DFT results

Al₂LiBr₆Cl [P2₁, No. 4] | r²SCAN+rVV10 | crystallographic density D_x: 2.87 g cm⁻³ | energy relative to the most stable decomposition products: 50 meV atom⁻¹ | cohesive energy per atom: 3.32 eV per atom
TlCl2 [I41/a] | r²SCAN+rVV10 | crystallographic density D_x: 4.99 g cm⁻³ | energy relative to the most stable decomposition products: 10 meV atom⁻¹ | cohesive energy per atom: 2.70 eV per atom; vs experiment: density 4.64 g/cm³ (scheelite type)
VGaB2 [P3m1] | r2SCAN meta-GGA | crystallographic density D_x: 5.57 g cm⁻³ | energy relative to the most stable decomposition products: 239 meV atom⁻¹ | cohesive energy per atom: 5.32 eV per atom | DOS at E_F: 0.22 per eV per atom
PtNbSi [Pnma, No. 62] | r2SCAN meta-GGA | crystallographic density D_x: 11.52 g cm⁻³ | energy relative to the most stable decomposition products: -108 meV atom⁻¹ | cohesive energy per atom: 6.46 eV per atom | DOS at E_F: 0.49 per eV per atom
InBaO₂Cl [P6̄m2, No. 187] | r2SCAN meta-GGA | crystallographic density D_x: 4.59 g cm⁻³ | energy relative to the most stable decomposition products: 501 meV atom⁻¹ | cohesive energy per atom: 4.20 eV per atom
TaSrLi₃O₅ [P1̄, No. 2] | r2SCAN meta-GGA | crystallographic density D_x: 4.84 g cm⁻³ | cohesive energy per atom: 5.58 eV per atom
Cu₆NaAs₃ [Cm, No. 8] | r2SCAN meta-GGA | crystallographic density D_x: 6.18 g cm⁻³ | cohesive energy per atom: 3.42 eV per atom | DOS at E_F: 0.297 per eV per atom
Cs2GeBr6 [Fm-3m] | DFT (PBE) | crystallographic density D_x: 3.98 g cm⁻³ | energy relative to the most stable decomposition products: 16 meV atom⁻¹ | cohesive energy per atom: 2.63 eV per atom